First-principles data

At the transition-state theory on ωB97M-V//r2SCAN+rVV10 level, the reaction Mo(cht)(CO)2* + H2 → Mo(cht)(CO)2(H2) (which leaves the surface) on amorphous HfO2 with an OH density of 6.7 nm⁻², functionalized through Mo(cht)(CO)3 → Mo(cht)(CO)2* + CO, cht = cycloheptatriene (1.19 nm² periodic slab, gas held at 10 Pa) (remark: not checked against measurements; a higher saddle may lie on the way; one patch of a glass that a learned potential made; the precursor's own reaction is doubtful; the reference surface relaxed to a lower form; the surface rearranged as it relaxed) shows a log10 of the net rate per site in s⁻¹ at 150 °C, ignoring competing reactions of -5.3, a log10 of the net rate per site in s⁻¹ at 250 °C, ignoring competing reactions of -3.5, a log10 of the net rate per site in s⁻¹ at 350 °C, ignoring competing reactions of -2.3 and a log10 of the net rate per site in s⁻¹ at 450 °C, ignoring competing reactions of -1.5. According to transition-state theory on HSE06-D3(BJ)//r2SCAN+rVV10, the reaction O-H* + MoCl5 → O-MoCl4* + HCl at a full inhibitor layer of phenylphosphonic acid (bound by PhPO3H2 + OH* → PC6H6O3* + H2O; 3.6 per nm²), less one molecule per cell, on amorphous Al2O3 with 7.2 OH per nm² (1.11 nm² cell, gas at 10 Pa) (remark: not checked against measurements; one patch of a glass that a learned potential made; the slab has a lower form; with estimated vibrations) has a log10 of the net rate per site in s⁻¹ at 250 °C, ignoring competing reactions of -2.9, a log10 of the net rate per site in s⁻¹ at 400 °C, ignoring competing reactions of -2.8 and a log10 of the net rate per site in s⁻¹ at 550 °C, ignoring competing reactions of -2.6. According to transition-state theory on rev-vdW-DF2//r2SCAN+rVV10, the reaction Y(MeCp)3 → C18H20Y* + H* (by C-H scission, on the surface's metal atoms; Y(MeCp)3 = tris(methylcyclopentadienyl)yttrium) on clean (100)-oriented TiN surface (1.16 nm² periodic slab, gas held at 10 Pa) (remark: this method missed its lab check on sticking probabilities; assumes that the H is carried off) has a log10 of the net rate per site in s⁻¹ at 150 °C, ignoring competing reactions of -2.8, a log10 of the net rate per site in s⁻¹ at 250 °C, ignoring competing reactions of -2.4, a log10 of the net rate per site in s⁻¹ at 350 °C, ignoring competing reactions of -2.2 and a log10 of the net rate per site in s⁻¹ at 450 °C, ignoring competing reactions of -2.0. According to transition-state theory on rev-vdW-DF2//r2SCAN+rVV10, the reaction Ru(tmm)(CO)3 → Ru(tmm)(CO)2* + CO* (Ru(tmm)(CO)3 = tricarbonyl(trimethylenemethane)ruthenium) at a full inhibitor layer of aniline (bound by aniline → C6H6N* + ½ H2; 4.0 per nm²), less one molecule per cell, on Ru(0001) surface covered by a quarter monolayer of oxygen on hcp sites in a (2×2) pattern (1.76 nm² periodic slab, gas held at 10 Pa) (remark: not checked against measurements; a higher saddle may lie on the way; from a constrained structure, not a true saddle; the product can fall back, so it assumes a further step that takes 1 s; the top may be a constrained point on the way into the layer; with estimated vibrations) has a log10 of the net rate per site in s⁻¹ at 150 °C, ignoring competing reactions of -8.0, a log10 of the net rate per site in s⁻¹ at 250 °C, ignoring competing reactions of -9.5 and a log10 of the net rate per site in s⁻¹ at 350 °C, ignoring competing reactions of -10.5. According to transition-state theory on r2SCAN+rVV10, the reaction C8H18O3P* + H2O → OctPO3H2 + OH* at a full inhibitor layer of octylphosphonic acid (bound by OctPO3H2 + NH2* → PC8H18O3* + NH3; 4.3 per nm²) on NH2/NH-terminated amorphous Si3N4 (4.3 NH2/nm², 4.3 NH/nm²) (1.16 nm² periodic slab, gas held at 10 Pa) (remark: this method missed its lab check on layers' densities and losses; its edge-sharing tetrahedra may be unusually reactive; one patch of a glass that a learned potential made; the slab has a lower form) has a log10 of the net rate per site in s⁻¹ at 150 °C, ignoring competing reactions of -13.3, a log10 of the net rate per site in s⁻¹ at 250 °C, ignoring competing reactions of -8.9, a log10 of the net rate per site in s⁻¹ at 350 °C, ignoring competing reactions of -6.9 and a log10 of the net rate per site in s⁻¹ at 450 °C, ignoring competing reactions of -5.8. At the transition-state theory on rev-vdW-DF2//r2SCAN+rVV10 level, the reaction Ru(chd)(CO)2* + H2 → RuH(CO)2(chd·H)* on AlN(0001), with NH2 on three in four of the top Al atoms and NH3 on the rest, carrying the product of Ru(chd)(CO)3 → Ru(chd)(CO)2* + CO (1.00 nm² cell, gas at 10 Pa) (remark: not checked against measurements; the polar slab has an unscreened field; the product can fall back, so it assumes a further step that takes 1 s; the surface rearranged as it relaxed) shows a log10 of the net rate per site in s⁻¹ at 150 °C, ignoring competing reactions of -4.4, a log10 of the net rate per site in s⁻¹ at 250 °C, ignoring competing reactions of -5.6, a log10 of the net rate per site in s⁻¹ at 350 °C, ignoring competing reactions of -6.5 and a log10 of the net rate per site in s⁻¹ at 450 °C, ignoring competing reactions of -7.1. According to transition-state theory on rev-vdW-DF2//r2SCAN+rVV10, the reaction [C8H17O3P]H* + HfCp(NMe2)3 → [C8H17O3P]Hf(C5H5)(NMe2)2* + HNMe2 (HfCp(NMe2)3 = (cyclopentadienyl)tris(dimethylamido)hafnium) at a full inhibitor layer of octylphosphonic acid (bound by OctPO3H2 → PC8H18O3* + ½ H2; 5.4 per nm²), less one molecule per cell, on pristine Cu(111) (1.48 nm² periodic slab, gas held at 10 Pa) (remark: not checked against measurements; a structure isn't fully relaxed; from a constrained structure, not a true saddle; the final products' energy is unknown; the reference layer relaxed to a lower form; the top may be a constrained point on the way into the layer; with estimated vibrations) has a log10 of the net rate per site in s⁻¹ at 150 °C, ignoring competing reactions of -47.9, a log10 of the net rate per site in s⁻¹ at 250 °C, ignoring competing reactions of -39.3 and a log10 of the net rate per site in s⁻¹ at 350 °C, ignoring competing reactions of -33.4. According to transition-state theory on rev-vdW-DF2//r2SCAN+rVV10, the reaction Mo(CO)6 → Mo(CO)6* (between the inhibitors) at a full inhibitor layer of 2,2,6,6-tetramethyl-3,5-heptanedione (enol) (bound by Hthd → C11H19O2* + ½ H2; 1.3 per nm²) on pristine Mo(110) (1.54 nm² periodic slab, gas held at 10 Pa) (remark: not checked against measurements; from a constrained structure, not a true saddle; the top may be a constrained point on the way into the layer; with estimated vibrations) has a log10 of the net rate per site in s⁻¹ at 150 °C, ignoring competing reactions of -0.2, a log10 of the net rate per site in s⁻¹ at 250 °C, ignoring competing reactions of -0.7 and a log10 of the net rate per site in s⁻¹ at 350 °C, ignoring competing reactions of -1.1. At the transition-state theory on r2SCAN+rVV10 level, the reaction Mo(NtBu)2(NMe2)2 → Mo(NtBu)2(NMe2)* + NMe2* (Mo(NtBu)2(NMe2)2 = bis(tert-butylimido)bis(dimethylamido)molybdenum) on wurtzite-structure (B4) CoO(0001) with 5.7 bridging OH per nm², standing in for the native oxide of cobalt (1.40 nm² periodic slab, gas held at 10 Pa) (remark: this method missed its lab check on sticking probabilities; a lower path may exist; the product can fall back, so it assumes a further step that takes 1 s; with estimated vibrations) shows a log10 of the net rate per site in s⁻¹ at 150 °C, ignoring competing reactions of -3.8, a log10 of the net rate per site in s⁻¹ at 250 °C, ignoring competing reactions of -4.6, a log10 of the net rate per site in s⁻¹ at 350 °C, ignoring competing reactions of -7.0 and a log10 of the net rate per site in s⁻¹ at 450 °C, ignoring competing reactions of -8.7. At the transition-state theory on HSE06-D3(BJ)//r2SCAN+rVV10 level, the reaction Ru(cymene)(chd·H)* + H2 → RuH(cymene)* + chd·H2 on Si(100)-(2×1), with one H on each dimer atom, carrying the product of Si-H* + Ru(cymene)(chd) → Si-Ru(cymene)(chd·H)* (1.18 nm² periodic slab, gas held at 10 Pa) (remark: not checked against measurements; a lower path may exist; the precursor's own reaction is doubtful; the saddle may be that of another motion) shows a log10 of the net rate per site in s⁻¹ at 150 °C, ignoring competing reactions of -7.0, a log10 of the net rate per site in s⁻¹ at 250 °C, ignoring competing reactions of -4.7, a log10 of the net rate per site in s⁻¹ at 350 °C, ignoring competing reactions of -3.1 and a log10 of the net rate per site in s⁻¹ at 450 °C, ignoring competing reactions of -1.9. According to transition-state theory on HSE06-D3(BJ)//r2SCAN+rVV10, the reaction O-H* + Y(MeCp)3 → O-Y(MeCp)2* + MeCpH (Y(MeCp)3 = tris(methylcyclopentadienyl)yttrium) on a-SiO2 slab with 4.1 surface OH per nm² (1.45 nm² periodic slab, gas held at 10 Pa) (remark: r2SCAN+rVV10 missed its lab check on sticking probabilities; one patch of a glass that a learned potential made; the slab has a lower form) has a log10 of the net rate per site in s⁻¹ at 150 °C, ignoring competing reactions of 4.2, a log10 of the net rate per site in s⁻¹ at 250 °C, ignoring competing reactions of 4.1, a log10 of the net rate per site in s⁻¹ at 350 °C, ignoring competing reactions of 3.9 and a log10 of the net rate per site in s⁻¹ at 450 °C, ignoring competing reactions of 3.4. According to transition-state theory on rev-vdW-DF2//r2SCAN+rVV10, the reaction Hf(NEtMe)4 → C12H31HfN4* + H* (by C-H scission; Hf(NEtMe)4 = tetrakis(ethylmethylamido)hafnium) at a full inhibitor layer of aniline (bound by aniline → C6H6N* + ½ H2; 2.7 per nm²) on pristine W(110) (1.48 nm² periodic slab, gas held at 10 Pa) (remark: not checked against measurements; a product has no bond to the surface, and might desorb; assumes that the H is carried off; with estimated vibrations) has a log10 of the net rate per site in s⁻¹ at 150 °C, ignoring competing reactions of -7.2, a log10 of the net rate per site in s⁻¹ at 250 °C, ignoring competing reactions of -7.2 and a log10 of the net rate per site in s⁻¹ at 350 °C, ignoring competing reactions of -7.2. According to transition-state theory on rev-vdW-DF2//r2SCAN+rVV10, the reaction O-H* + MoCl5 → O-MoCl4* + HCl at a full inhibitor layer of trimethoxy(propyl)silane (bound by Si(nPr)(OMe)3 + H* → SiC5H13O2* + CH4O; 2.3 per nm²), less one molecule per cell, on hydroxylated m-ZrO2(-111) with 4.5 bridging OH/nm² (1.33 nm² periodic slab, gas held at 10 Pa) (remark: not checked against measurements; other bonds change too; with estimated vibrations) has a log10 of the net rate per site in s⁻¹ at 250 °C, ignoring competing reactions of 4.1, a log10 of the net rate per site in s⁻¹ at 400 °C, ignoring competing reactions of 4.1 and a log10 of the net rate per site in s⁻¹ at 550 °C, ignoring competing reactions of 4.0. At the transition-state theory on r2SCAN+rVV10 level, the reaction [C2H5O]* + HfCl4 → Cl* + [C2H5O]HfCl3 at a full inhibitor layer of ethanol (bound by EtOH → C2H5O* + ½ H2; 7.8 per nm²) on bare cubic TaN(100), distorted (1.54 nm² periodic slab, gas held at 10 Pa) (remark: not checked against measurements; a structure isn't fully relaxed; from a constrained structure, not a true saddle; its electronic state is in doubt; the final products' energy is unknown; the ideal slab's distortion is peculiar to this cell; with estimated vibrations) shows a log10 of the net rate per site in s⁻¹ at 150 °C, ignoring competing reactions of -54.3, a log10 of the net rate per site in s⁻¹ at 250 °C, ignoring competing reactions of -44.1 and a log10 of the net rate per site in s⁻¹ at 350 °C, ignoring competing reactions of -37.2. According to transition-state theory on r2SCAN+rVV10, the reaction MoO2(acac)* + H2 → (MoO2(acac)·H2)* (with its H-H bond parted) on amorphous WO3 with 4.1 OH per nm² (a model of tungsten's native oxide), carrying the product of MoO2(acac)2 → MoO2(acac)* + acac* (1.46 nm² periodic slab, gas held at 10 Pa) (remark: not checked against measurements; a spin crossing wasn't calculated; one patch of a glass that a learned potential made; other bonds change too; the path was followed in a higher electronic state; the precursor's own reaction is doubtful; with estimated vibrations) has a log10 of the net rate per site in s⁻¹ at 150 °C, ignoring competing reactions of -16.7, a log10 of the net rate per site in s⁻¹ at 250 °C, ignoring competing reactions of -13.0, a log10 of the net rate per site in s⁻¹ at 350 °C, ignoring competing reactions of -10.5 and a log10 of the net rate per site in s⁻¹ at 450 °C, ignoring competing reactions of -9.1. At the transition-state theory on HSE06-D3(BJ)//r2SCAN+rVV10 level, the reaction O-[C3H9Si]* + Ru(EtCp)2 → O-Ru(EtCp)* + [C3H9Si]EtCp (Ru(EtCp)2 = bis(ethylcyclopentadienyl)ruthenium) at a full inhibitor layer of (dimethylamino)trimethylsilane (bound by SiMe3(NMe2) + H* → SiC3H9* + C2H7N; 2.7 per nm²), less one molecule per cell, on amorphous MoO3 with 4.1 × 10¹⁴ OH/cm² (model of Mo native oxide) (1.46 nm² periodic slab, gas held at 10 Pa) (remark: not checked against measurements; a lower path may exist; a structure isn't fully relaxed; from a constrained structure, not a true saddle; its electronic state is in doubt; one patch of a glass that a learned potential made; the final products' energy is unknown; with estimated vibrations) shows a log10 of the net rate per site in s⁻¹ at 150 °C, ignoring competing reactions of -61.1, a log10 of the net rate per site in s⁻¹ at 250 °C, ignoring competing reactions of -49.6 and a log10 of the net rate per site in s⁻¹ at 350 °C, ignoring competing reactions of -41.8.